Computed values

Crystal & System & Functional & Remark & Forward intrinsic coercive field (maximum-slope estimate from the switching path) [MV/cm] & Intrinsic E$_{c}$ from the steepest slope of the path (backward) [MV/cm] \\
\hline
Lu-substituted polar orthorhombic Hf$_{0.5}$Zr$_{0.5}$O$_{2}$ with Lu on 6.25% of cation sites and 1.56% of the O sites vacant to compensate it & (001) film at -2% biaxial strain, one quasi-random Hf15Zr15Lu2O63 cell, uniform polarization reversal with the polar and spacer layers swapping roles & r2SCAN+rVV10 & this method missed its lab check; real films switch at far lower fields & 10.8 & 9.7 \\
polar o-ZrO$_{2}$ co-doped on the cation sublattice with Ba (3.12%) and Ta (6.25%) & stress-free, one quasi-random Zr29Ta2BaO64 cell, uniform polarization reversal with oxygen crossing the cation planes, through Pbcm & DFT-PBEsol & the same calculation in r2SCAN+rVV10 missed its lab check; real films switch at far lower fields & 14.7 & 15.1 \\
wurtzite AlN with B on 8.33% of the cation sites and La on 8.33% of the cation sites & stress-free, one quasi-random Al40B4La4N48 cell, uniform polarization reversal through the layered hexagonal structure & DFT-PBEsol & the same calculation in r2SCAN+rVV10 missed its lab check; real films switch at far lower fields & 31.1 & 33.6 \\
Be-substituted polar orthorhombic ZrO$_{2}$ with Be on 3.12% of cation sites and 1.56% of the O sites vacant to compensate it & (001) film at +2% biaxial strain, one quasi-random Zr31BeO63 cell, uniform polarization reversal with oxygen crossing the cation planes, through Pbcm & DFT (LDA) & the same calculation in r2SCAN+rVV10 missed its lab check; real films switch at far lower fields & 21.8 & 11.8 \\
polar orthorhombic (Pca21) Hf0.5Zr0.5O2 with Sc on 3.12% of the cation sites and P on 3.12% of the cation sites & stress-free, one quasi-random Hf15Zr15ScPO64 cell, uniform polarization reversal with the polar and spacer layers swapping roles & DFT-r2SCAN & the same calculation in r2SCAN+rVV10 missed its lab check; real films switch at far lower fields & 25.5 & 15.7 \\
polar o-ZrO$_{2}$ co-doped on the cation sublattice with Sc (12.5%) and W (6.25%) & stress-free, one quasi-random Zr26Sc4W2O64 cell, uniform polarization reversal with oxygen crossing the cation planes, through Pbcm & DFT-PBEsol & the same calculation in r2SCAN+rVV10 missed its lab check; real films switch at far lower fields & 15.4 & 15.7 \\
polar Pca21 ZrO$_{2}$ containing 6.25 Al atoms per 100 cation sites and 1.56 compensating vacancies per 100 O sites (dopants successively filling adjacent cation sheets normal to [001]) & stress-free, Zr30Al2O63 cell, uniform polarization reversal with oxygen crossing the cation planes, through Pbcm & DFT-PBEsol & the same calculation in r2SCAN+rVV10 missed its lab check; real films switch at far lower fields & 10.9 & 10.9 \\
wurtzite AlN co-doped with Zn (16.7% of cation sites) and Ti (16.7% of cation sites) & (0001) film at -2% biaxial strain, one quasi-random Al32Zn8Ti8N48 cell, uniform polarization reversal through the layered hexagonal structure & DFT-PBEsol & the same calculation in r2SCAN+rVV10 missed its lab check; real films switch at far lower fields & 35.4 & 34.2 \\
wurtzite GaN co-doped with Zn (8.33% of cation sites) and Ti (8.33% of cation sites) & (0001) film at 0% biaxial strain, one quasi-random Ga40Zn4Ti4N48 cell, uniform polarization reversal through the layered hexagonal structure & DFT-r2SCAN & the same calculation in r2SCAN+rVV10 missed its lab check; real films switch at far lower fields & 37.2 & 36.6 \\
wurtzite ZnO co-doped with Na (8.33% of cation sites) and Sc (8.33% of cation sites) & stress-free, one quasi-random Zn40Na4Sc4O48 cell, uniform polarization reversal through the layered hexagonal structure & DFT-r2SCAN & the same calculation in r2SCAN+rVV10 missed its lab check; real films switch at far lower fields & 11.2 & 9.0 \\
wurtzite AlN co-doped with Zn (8.33% of cation sites) and Ge (8.33% of cation sites) & stress-free, one quasi-random Al40Zn4Ge4N48 cell, uniform polarization reversal through the layered hexagonal structure & r2SCAN+rVV10 & this method missed its lab check; real films switch at far lower fields & 33.5 & 34.1 \\
polar orthorhombic (Pca21) Hf0.5Zr0.5O2 with Tb on 6.25% of the cation sites and compensating vacancies on 1.56% of the O sites & stress-free, one quasi-random Hf15Zr15Tb2O63 cell, uniform polarization reversal with oxygen crossing the cation planes, through Pbcm & DFT-PBEsol & the same calculation in r2SCAN+rVV10 missed its lab check; real films switch at far lower fields & 17.5 & 16.5 \\
polar orthorhombic (Pca21) HfO2 with La on 6.25% of the cation sites and Ta on 6.25% of the cation sites & (001) film at 0% biaxial strain, one quasi-random Hf28La2Ta2O64 cell, uniform polarization reversal with oxygen crossing the cation planes, through Pbcm & DFT-r2SCAN & the same calculation in r2SCAN+rVV10 missed its lab check; real films switch at far lower fields & 18.3 & 17.7 \\
Eu-substituted polar orthorhombic HfO$_{2}$ with Eu on 12.5% of cation sites and 3.12% of the O sites vacant to compensate it & stress-free, one quasi-random Hf28Eu4O62 cell, uniform polarization reversal with oxygen crossing the cation planes, through Pbcm & DFT-r2SCAN & the same calculation in r2SCAN+rVV10 missed its lab check; real films switch at far lower fields & 22.2 & 31.4 \\
wurtzite AlN co-doped with Mg (16.7% of cation sites) and Sn (16.7% of cation sites) & stress-free, one quasi-random Al32Mg8Sn8N48 cell, uniform polarization reversal through the layered hexagonal structure & DFT-r2SCAN & the same calculation in r2SCAN+rVV10 missed its lab check; real films switch at far lower fields & 28.3 & 27.2 \\
wurtzite AlN co-doped with In (16.7% of cation sites) and La (16.7% of cation sites) & stress-free, one quasi-random Al32In8La8N48 cell, uniform polarization reversal through the layered hexagonal structure & DFT-r2SCAN & the same calculation in r2SCAN+rVV10 missed its lab check; real films switch at far lower fields & 32.9 & 37.8 \\
O-deficient orthorhombic Pca2_1 ZrO$_{2}$ with uncompensated vacancies on 1.56% of the O sites & (001) film at +2% biaxial strain, Zr32O63 cell, uniform polarization reversal with the polar and spacer layers swapping roles & r2SCAN+rVV10 & this method missed its lab check; the path passes a structure below both polar states; real films switch at far lower fields & 25.0 & 19.7 \\
polar o-HfO$_{2}$ co-doped on the cation sublattice with Y (6.25%) and Nb (6.25%) & (001) film at -2% biaxial strain, one quasi-random Hf28Y2Nb2O64 cell, uniform polarization reversal with oxygen crossing the cation planes, through Pbcm & DFT-PBEsol & the same calculation in r2SCAN+rVV10 missed its lab check; real films switch at far lower fields & 21.1 & 21.5 \\
wurtzite-structure GaN with 25% of its cation sites occupied by Nd & stress-free, one quasi-random Ga36Nd12N48 cell, uniform polarization reversal through the layered hexagonal structure & DFT-r2SCAN & the same calculation in r2SCAN+rVV10 missed its lab check; real films switch at far lower fields & 31.3 & 29.9 \\
wurtzite GaN with Ca on 4.17% of the cation sites and Sn on 4.17% of the cation sites & stress-free, one quasi-random Ga44Ca2Sn2N48 cell, uniform polarization reversal through the layered hexagonal structure & DFT-PBEsol & the same calculation in r2SCAN+rVV10 missed its lab check; real films switch at far lower fields & 36.8 & 36.8 \\
polar orthorhombic (Pca21) HfO2 with Sn on 6.25% of the cation sites & (001) film at -2% biaxial strain, one quasi-random Hf30Sn2O64 cell, uniform polarization reversal with the polar and spacer layers swapping roles & DFT-PBEsol & the same calculation in r2SCAN+rVV10 missed its lab check; real films switch at far lower fields & 19.5 & 19.5 \\
Se-substituted polar orthorhombic ZrO$_{2}$ (Pca2_1) with Se on 1.56% of the anion sites & stress-free, Zr32O63Se cell, uniform polarization reversal with oxygen crossing the cation planes, through Pbcm & DFT-r2SCAN & the same calculation in r2SCAN+rVV10 missed its lab check; real films switch at far lower fields & 12.7 & 12.6 \\
Sc,H-codoped polar orthorhombic HfO$_{2}$ (Pca2₁) with Sc on 3.12% of cation sites and H on 1.56% of anion sites & stress-free, one quasi-random Hf31ScO63H cell, uniform polarization reversal with oxygen crossing the cation planes, through Pbcm & DFT (LDA) & the same calculation in r2SCAN+rVV10 missed its lab check; real films switch at far lower fields & 17.9 & 17.9 \\
ZrO$_{2}$ in the polar orthorhombic Pca2_1 structure with Ca replacing 3.12% of the cations and O vacancies on 1.56% (compensating) and 3.12% (uncompensated) of the O sites & stress-free, one quasi-random Zr31CaO61 cell, uniform polarization reversal with the polar and spacer layers swapping roles & r2SCAN+rVV10 & this method missed its lab check; an electronic state is unsure; real films switch at far lower fields & 7.1 & 4.5 \\
La,F-codoped polar orthorhombic ZrO$_{2}$ (Pca2₁) with La on 6.25% of cation sites and F on 3.12% of anion sites & stress-free, one quasi-random Zr30La2O62F2 cell, uniform polarization reversal with oxygen crossing the cation planes, through Pbcm & DFT (LDA) & the same calculation in r2SCAN+rVV10 missed its lab check; real films switch at far lower fields & 15.2 & 14.3 \\
wurtzite GaN co-doped with Li (4.17% of cation sites) and Ta (4.17% of cation sites) & stress-free, one quasi-random Ga44Li2Ta2N48 cell, uniform polarization reversal through the layered hexagonal structure & DFT (LDA) & the same calculation in r2SCAN+rVV10 missed its lab check; real films switch at far lower fields & 33.3 & 31.2 \\
O-deficient orthorhombic Pca2_1 ZrO$_{2}$ with uncompensated vacancies on 3.12% of the O sites & (001) film at +2% biaxial strain, Zr32O62 cell, uniform polarization reversal with oxygen crossing the cation planes, through Pbcm & DFT-PBEsol & the same calculation in r2SCAN+rVV10 missed its lab check; real films switch at far lower fields & 11.7 & 11.6 \\
Gd-substituted polar orthorhombic Hf$_{0.25}$Zr$_{0.75}$O$_{2}$ with Gd on 6.25% of cation sites and 1.56% of the O sites vacant to compensate it & stress-free, one quasi-random Zr23Hf7Gd2O63 cell, uniform polarization reversal with oxygen crossing the cation planes, through Pbcm & r2SCAN+rVV10 & this method missed its lab check; real films switch at far lower fields & 16.0 & 15.1 \\
Zn-substituted polar orthorhombic ZrO$_{2}$ with Zn on 3.12% of cation sites and 1.56% of the O sites vacant to compensate it & (111) film at -2% biaxial strain, one quasi-random Zr31ZnO63 cell, uniform polarization reversal through the tetragonal structure & DFT-r2SCAN & the same calculation in r2SCAN+rVV10 missed its lab check; real films switch at far lower fields & 6.7 & 4.7 \\
In-substituted polar orthorhombic HfO$_{2}$ with In on 6.25% of cation sites and 1.56% of the O sites vacant to compensate it & (001) film at +2% biaxial strain, one quasi-random Hf30In2O63 cell, uniform polarization reversal with the polar and spacer layers swapping roles & DFT-r2SCAN & the same calculation in r2SCAN+rVV10 missed its lab check; real films switch at far lower fields & 29.9 & 38.1 \\
wurtzite AlN co-doped with Li (12.5% of cation sites) and Ta (12.5% of cation sites) & stress-free, one quasi-random Al36Li6Ta6N48 cell, uniform polarization reversal through the layered hexagonal structure & DFT-PBEsol & the same calculation in r2SCAN+rVV10 missed its lab check; real films switch at far lower fields & 11.9 & 17.4 \\
polar orthorhombic (Pca21) ZrO2 with Ce on 12.5% of the cation sites & (111) film at +2% biaxial strain, one quasi-random Zr28Ce4O64 cell, uniform polarization reversal through the tetragonal structure & r2SCAN+rVV10 & this method missed its lab check; probably an upper bound; real films switch at far lower fields & 4.9 & 4.8 \\